Calculated properties

Compound	Space group	System	Functional	Remark	E_vac − E_CBM [eV]	measured
monoclinic SiO2(100)	P21, No. 4	film 13.0 angstroms in thickness	PBE0@PBE	-	3.8	SiO2 (amorphous): electron affinity = 0.9 eV (300 K, approximate)
B2 RbBr(110)	-	film 14.4 angstroms in thickness	PBEsol	-	1.6	-
orthorhombic In5P3Sb2(100)	Imm2, No. 44	film 8.6 angstroms in thickness	r2SCAN+D3(BJ)	-	3.8	-
HfTiO4	C2/m	(100) surface, 5.0 Å film	PBEsol	-	3.6	-
ilmenite-type LiNbO3	R-3	(0001) surface, 9.5 Å film	optB88-vdW	-	3.1	LiNbO3 (R3c): electron affinity = 1.5 eV
scotlandite (PbSO3)	-	(010) surface, film 8.0 angstroms in thickness	PBEsol	-	3.5	-
trigonal WSeTe	P-3m1, No. 164	atomically thin sheet, 2-layer slab	PBE+D3(BJ)	-	4.1	-
wurtzite GaAs(11-20)	P63mc, No. 186	film 6.0 angstroms in thickness	HSE06@PBE	-	4.2	GaAs (cubic, F-43m): electron affinity = 4.07 eV
monoclinic Bi3SbSe3Te3	Pm, No. 6	atomically thin sheet, layer number N = 1	LDA	doubtful	4.9	-
trigonal CdSnMoO6(11-20)	P312, No. 149	film 8.0 angstroms in thickness	revTPSS	-	5.5	-
monoclinic GaAl3N4(010)	Cm, No. 8	film 4.7 angstroms in thickness	PBEsol	-	3.6	-
In2AlPAs2	Cm	(010) surface, 4.2 Å film	r2SCAN	-	3.5	-
c-BAs(110)	-	film 8.5 angstroms in thickness	PBE	-	4.7	-
beta-HfNI	-	atomically thin sheet, 2-layer slab	LDA	-	4.3	-
wurtzite GaN	P63mc	(11-20) surface, 11.1 Å film	WC	-	4.0	GaN (P63mc): electron affinity = 4.1 eV (n-type)
rhombohedral MgPbSSe(11-20)	R3m, No. 160	film 8.1 angstroms in thickness	PBEsol	-	3.3	-
InN	-	(11-20) film, about 7 Å thick	HSE06@PBE	-	4.9	-
MgO	Fm-3m	(001) surface, 6.3 Å film	r2SCAN	-	1.3	MgO (rocksalt, Fm-3m): electron affinity = 0.85 eV (300 K)
SnGe5	P3m1	(11-20) surface, 4.2 Å film, hydrogen-capped	PBE	-	3.4	-
monoclinic Ge2STe(010)	Cm, No. 8	film 6.0 angstroms in thickness	LDA	-	4.5	-
Al5P2As2Sb	Imm2	(010) surface, 8.1 Å film	r2SCAN	-	4.2	-
tetragonal Ga3P2As(100)	I-4m2, No. 119	film 7.8 angstroms in thickness	HSE06@PBE	-	3.8	-
SnCdSSe	R3m	sheet, 4 layers	rev-vdW-DF2	doubtful	4.4	-
6H-ZnS(10-10)	-	film 4.4 angstroms in thickness	PBEsol	-	4.2	ZnS (phase not stated): electron affinity = 3.9 eV (300 K)
monoclinic MgSnO3(001)	C2/m, No. 12	film 6.0 angstroms in thickness	PBEsol	-	4.8	-
trigonal HgZnTe2(11-20)	P3m1, No. 156	film 9.0 angstroms in thickness	PBE	-	4.0	-
wurtzite AlAs(11-20)	P63mc, No. 186	film 10.1 angstroms in thickness	PBEsol	-	4.0	AlAs (zincblende, F-43m): electron affinity = 3.5 eV (298 K)
monoclinic Hf2N2O(100)	C2/m, No. 12	film 11.1 angstroms in thickness	optB88-vdW	-	3.0	-
Ge2SeS	-	atomically thin sheet	HSE06@PBE	-	3.1	-
monoclinic Ir2SbAsS2(001)	P21, No. 4	film 5.9 angstroms in thickness	LDA	-	4.7	-
monoclinic Ge5STe4(010)	Cm, No. 8	film 8.2 angstroms in thickness	LDA	-	4.2	-
anatase HfO2(100)	-	film 7.9 angstroms in thickness	PBE	-	2.3	HfO2 (phase not stated): electron affinity = 2.7 eV